1. trigonal Bi$_4$GeTe$_7$ (No. 164), neutral Te vacancy, Te-rich: r2SCAN+D4 ΔE$_f$ 1.56 eV
2. rhombohedral La$_4$Ti$_3$O$_{12}$ (No. 148), neutral O vacancy, O-rich: HSE ΔE$_f$ 5.83 eV